* Sb2TeY3 (P-3m1): SevenNet-0 (machine-learned potential) C44 35.83 GPa, VRH Poisson's ratio 0.355, longitudinal sound velocity vl (polycrystalline) 3.788 km/s, polycrystalline transverse sound velocity 1.796 km/s, Debye temperature from elastic constants 193.7 K